Simulation summary

## N in place of one Mo atom 4.6 Å below the Si-terminated hexagonal MoSi2(10-11) surface, N relaxes off the site
rev-vdW-DF2 results
signed vertical distance of N above the clean slab's top atoms: -3.40 Å
off-site displacement of N: 1.35 Å
shortest N–Si distance: 1.83 Å
atoms-in-molecules (AIM) charge of nitrogen: -2.03 e
largest atomic displacement in the host lattice: 0.40 Å

## acetic acid adsorbed on Si0.5Ge0.5(100)-(2×1), with one H on each dimer atom, coverage 0.82 per nm², reacted: C2H5O2 (with H from the surface, on Si)
ωB97M-V//r2SCAN+rVV10 results
remark: not checked against measurements; one random arrangement of the alloy; other products may be lower
energy of reactive adsorption from the gas phase, negative for exothermic adsorption: -1.20 eV

## a-InGaZnO (In:Ga:Zn = 4:2:3), O atom (of a hydroxyl; neighbours In at 2.14 Å (which has 6 O), In at 2.20 Å (6 O); H at 0.983 Å; 0.98 Å from the defect) at interstitial H (charge -1; as a hydroxyl; nearest metals Zn at 2.5 Å, In at 2.5 Å, In at 2.5 Å, In at 2.7 Å and Zn at 2.9 Å)
r2SCAN ΔSCF results
remark: a learned potential made the glass; it may ionize in a larger cell; metals trap two of the electrons, and in HSE06 such forms are almost never as stable as charge +1; without the cell's charged background, about 0.2 eV higher per unit of positive charge
O 1s XPS binding energy shift vs. the mean over O atoms in the defect-free film: 1.15 eV

## amorphous Ta2O5 with 4.7 OH per nm², reaction O-H* + Ru(EtCp)(dmpd) → O-Ru(dmpd)* + EtCpH (Ru(EtCp)(dmpd) = (2,4-dimethylpentadienyl)(ethylcyclopentadienyl)ruthenium), 1.27 nm² cell
r2SCAN+rVV10 results
remark: this method missed its lab check on barriers; one patch of a glass that a learned potential made; the saddle may be that of another motion; the slab has a lower form
activation barrier from the adsorbed state: 1.45 eV
E$_{TS}$ − E(separated reactants): -0.02 eV

## amorphous In-Ga-Zn oxide (In:Ga:Zn = 1:3:2), O atom (neighbours Zn at 1.97 Å (which has 4 O), In at 2.06 Å (4 O), In at 2.08 Å (5 O); 2.55 Å from the defect) at interstitial H (charge -1; as H on metal; nearest metals Ga at 1.5 Å, Zn at 2.5 Å, In at 2.5 Å, Ga at 3.0 Å and Zn at 3.4 Å)
DFT (r2SCAN) results
remark: not checked against measurements; a learned potential made the glass; usually not the lowest form at this charge; without the cell's charged background, about 0.2 eV higher per unit of positive charge; with the core hole its sign may differ
initial-state ΔBE(O 1s) vs. the O mean in the defect-free film: -0.76 eV
initial-state chemical shift of the O 1s XPS binding energy from the same atom's defect-free value: -1.14 eV

## fluorinated bixbyite In$_{2}$O$_{3}$(111) with a bridging fluorine density of 3.4 × 10¹⁴ cm⁻², surface In atom (bonded to 5 O; 1.2 Å below the surface's top heavy atom; one of 3 alike)
r2SCAN ΔSCF on r2SCAN+rVV10 geometries results
remark: its lab check passed, but had no case like this; its calibration, in a metal, may not carry over
In 3d5/2 binding energy (referenced to the vacuum level, calibrated to one measured line): 449.95 eV

## As substituting for one Si atom in the top layer of the Ni/Si-terminated NiSi(111) surface, b < a < c setting
r2SCAN+rVV10 on rescaled rev-vdW-DF2 geometries results
remark: the same calculation in rev-vdW-DF2 missed its lab check on pure metals
E$_{subst}$ for As replacing Si, with μ(As) = E(AsH$_{3}$, gas) − (3/2)E(H$_{2}$, gas) and μ(Si) = E(solid Si) per atom: -1.26 eV
E$_{seg}$ (vs. equivalent site 4.9 Å deep, negative when this site is preferred): -1.30 eV

## Lu-substituted R3m InGaZnO$_{4}$ (Zn-site fraction 6.25%, dopant density 7.7×10²⁰ cm⁻³), gallium and zinc occupying different crystal layers, neutral dopant superlattice, r2SCAN cell parameters of the undoped host, SOC excluded
LAK on r2SCAN geometries results
remark: not checked against measurements
ΔE$_{V}$ on doping (host-core aligned): -0.076 eV
Bloch spectral weight of the VB edge: 87 %
Lu character of the VBM: 0.3 %
ΔE$_{C}$ on doping (host-core aligned): 0.002 eV
conduction-band-edge spectral weight after doping: 99 %
Lu character at the bottom of the conduction band: 0.9 %